First-principles data

Hf3NbO8 (space group Cmmm), +4.5% uniaxial strain along [010] | DFT-r2SCAN | density of states N(E) averaged over approximately E_F ± 0.4 eV 0.397 states/eV per atom | stress along the uniaxial loading direction (positive for tension) 21.27 GPa
Sc3Ag3VTe8 (space group R-3m), at 1.5 GPa | DFT-r2SCAN | density of states N(E) averaged over approximately E_F ± 0.4 eV 0.330 states/eV per atom | spin polarisation of the electronic states near the Fermi level 40.71 % | maximum local spin moment 1.884 Bohr magnetons
MgNiAgIn (space group P-42m) | SCAN+rVV10 | density of states N(E) averaged over approximately E_F ± 0.4 eV 0.394 states/eV per atom
NiTi2S4 (space group C2/m) | HISS | density of states N(E) averaged over approximately E_F ± 0.4 eV 0.271 states/eV per atom